Computed values

crystal; symmetry; system; theory; remark; result
In3AsO4; P63; -; PBEsol; -; formation energy -1.03 eV per atom
titanium telluride Ti3Te; Pm-3n; -; LDA; doubtful: it includes the strain energy of another functional's geometry; formation energy -0.41 eV per atom
ordered Ta0.25Nb0.75As0.25P0.75; Cm; -; r2SCAN; -; "density 7.988 g/cm3; average distance from each atom to its closest neighbor 2.546 Å; unit-cell edge length a 12.00 Å; cell length b 3.355 Å; c lattice constant 6.753 Å; lattice parameter β (conventional cell) 106.3 deg"
Mo3TiS4Te4; P3m1; +0.5% uniaxial strain along [11-20]; r2SCAN+D3(BJ); -; wavenumber of the lowest-lying optical phonon at the Brillouin zone centre (negative if imaginary) 16.00 cm^-1
Sc2Co3Ga; R-3m; at 2.5 GPa; CHGNet 0.3.0 (machine-learned potential); -; mean atomic volume 13.9 Å3/atom
MoPt2Ag; P4/mmm; -; LDA; -; "density of states N(E) averaged over approximately E_F ± 0.2 eV 0.550 states/eV per atom; mean Fermi velocity ⟨v_F⟩ 5.502 10⁵ m/s"
RbKCa2P2; P4mm; -; TASK; -; calculated minimum vertical band gap 3.307 eV
niobium silver carbide Nb2AgC; P6_3/mmc; -; PET-OMat-S (machine-learned potential); -; mean atomic volume 15.5 Å3/atom
zirconium sulfide Zr2S; P-3m1; -; r2SCAN-L; -; mean atomic volume 20.3 Å3/atom
Pd2Al intermetallic; C2/m; -; HSE06; without LO-TO splitting; maximum zone-center phonon frequency (no LO-TO splitting) 383 cm^-1
YNbSn intermetallic; P4/nmm; -; PET-MAD-S 1.6 (machine-learned potential); -; mean atomic volume 24.2 Å3/atom
Heusler FeCo2Ge; Fm-3m; +1.2% uniaxial strain along [110]; WC; -; "density of states N(E) averaged over approximately E_F ± 0.2 eV 1.145 states/eV per atom; mean Fermi velocity ⟨v_F⟩ 2.084 10⁵ m/s; spin polarization ratio near the Fermi energy -66.33 %; largest atomic spin magnetic moment 2.812 μB"
BeCd2O3; Imm2; -2.4% biaxial strain in the (001) plane, other dimensions held; r2SCAN; -; wavenumber of the lowest-lying optical phonon at the Brillouin zone centre (negative if imaginary) 54.57 cm^-1
AgKRb4Te2H2; I4/mmm; -; vdW-DF2; -; "m_h* (harmonic average over directions) 0.577 mₑ; VRH shear modulus G 9.85 GPa; Hill-averaged Young's modulus 24.47 GPa; Γ-point frequency of the computational cell's topmost phonon branch 1155 cm^-1; Hill-averaged Poisson ratio 0.242; v_L (polycrystal) 2.808 km/s"
In4P3Te; Pm-3m; -; r2SCAN; -; mean atomic volume 23.1 Å3/atom
AlZr2Au3 intermetallic; P4/mmm; -; PET-OMAD-S (machine-learned potential); -; mean atomic volume 17.9 Å3/atom